formula; case; method; remark; ΔEf(min) + ΔEm(long-range) for charge state +1 [eV]
a-InGaZnO₄:H_i; realization no. 8 of the 168-atom cell, electron chemical potential at the CBM, atomic reference ½H₂; HSE06; "a learned potential made the glass; the activation energy is too high, to judge by measurements; corrected for the glass's own relaxation"; 0.40